Simulation summary

Q: What does HSE06 hybrid DFT give for P on Si's site next to vanadium (V, which isn't a vacancy) on Si's site in 4H-SiC in P63mc (4H polytype, charge 0, spin 1, on the quasi-cubic site of Si and the quasi-cubic site of Si, about C1 symmetry, nucleus: Si with 4 C at 1.85 to 1.90 Å, 3.04 Å from the atom with the most spin) (remark: the isotropic part lacks core polarization)?
A: The ²⁹Si principal hyperfine coupling constant (smallest in magnitude) is -14.7 MHz, the ²⁹Si principal hyperfine coupling constant (intermediate in magnitude) is -15.1 MHz and the ²⁹Si principal hyperfine coupling constant of largest magnitude is -17.5 MHz.